Gd4CeN5 (I4/m) by r²SCAN -> saturation magnetisation μ_0M_s 2.15 T, degree of spin polarisation at the Fermi energy 73 %
Nb6InSn (Pm-3) by r²SCAN -> saturation magnetisation μ_0M_s 0.087 T, degree of spin polarisation at the Fermi energy 6 %
UCrLiS4 (Imma) by r²SCAN -> saturation magnetisation μ_0M_s 0.39 T, degree of spin polarisation at the Fermi energy 100 %
CuNi (Pnma) by r²SCAN -> saturation magnetisation μ_0M_s 0.28 T, degree of spin polarisation at the Fermi energy -53 %
BiMn6O12P (F-43m) by r2SCAN+U -> saturation magnetisation μ_0M_s 1.33 T, degree of spin polarisation at the Fermi energy 100 %
Mn3B4 (Immm) by r²SCAN -> saturation magnetisation μ_0M_s 1.44 T, degree of spin polarisation at the Fermi energy 14 %
PuCsF5 (C2/c) by r2SCAN+U -> saturation magnetisation μ_0M_s 0.25 T
CrCaKO4 (P2_1/m) by r2SCAN+U -> saturation magnetisation μ_0M_s 0.10 T
RuY3O6 (R-3) by r²SCAN -> saturation magnetisation μ_0M_s 0.090 T
AgPt3Ni2 (P4/mmm) by r²SCAN -> saturation magnetisation μ_0M_s 0.40 T, degree of spin polarisation at the Fermi energy -57 %
ZnNi5 (Cmmm) by r²SCAN -> saturation magnetisation μ_0M_s 0.49 T, degree of spin polarisation at the Fermi energy -63 %
CuMn2P3O12 (P-1) by r2SCAN+U -> saturation magnetisation μ_0M_s 0.39 T
PuCa2Br6 (R-3) by r2SCAN+rVV10 -> saturation magnetisation μ_0M_s 0.22 T
PuAg6F12 (R-3) by r²SCAN -> saturation magnetisation μ_0M_s 0.078 T, degree of spin polarisation at the Fermi energy 100 %
Co2Mn2GeSi (Pmc2_1) by r²SCAN -> saturation magnetisation μ_0M_s 1.24 T, degree of spin polarisation at the Fermi energy 70 %
Rh7Ni (Fm-3m) by r²SCAN -> saturation magnetisation μ_0M_s 0.35 T, degree of spin polarisation at the Fermi energy -10 %
Pt4PdCo4 (I4/mmm) by r²SCAN -> saturation magnetisation μ_0M_s 0.91 T, degree of spin polarisation at the Fermi energy -38 %
TiRbCs2Cl6 (C2/m) by r2SCAN+U+rVV10 -> saturation magnetisation μ_0M_s 0.036 T
K2NaMoF6 (Fm-3m) by r2SCAN+U -> saturation magnetisation μ_0M_s 0.23 T
ZrY2La (R3m) by r²SCAN -> saturation magnetisation μ_0M_s 0.003 T, degree of spin polarisation at the Fermi energy 1 %
Mn2Zn3O7 (Cmc2_1) by r2SCAN+U -> saturation magnetisation μ_0M_s 0.61 T
Rh2MnCr (P4/mmm) by r²SCAN -> saturation magnetisation μ_0M_s 0.15 T, degree of spin polarisation at the Fermi energy -6 %
Ga4Sr5Ba (C2/m) by r²SCAN -> saturation magnetisation μ_0M_s 0.022 T, degree of spin polarisation at the Fermi energy 7 %
RuTi5 (P6_3/mmc) by r²SCAN -> saturation magnetisation μ_0M_s 0.18 T, degree of spin polarisation at the Fermi energy -17 %